DFT results

[vdW-DF2] Sc3AlN2 (P63/mmc): density of states within about 0.4 eV of the Fermi level = 0.370 states/eV per atom
[GGA-PBEsol] (100) Fe2Na2OSe2 surface (I4/mmm), 4.0 Å slab: surface energy = 0.5 J/m2
[HISS] Th2N2Se (P-3m1): calculated smallest direct gap = 2.916 eV
[GGA-PBEsol] A15 AuTi3, W_Au center, 1 out of 8: substitution energy = 1.9 eV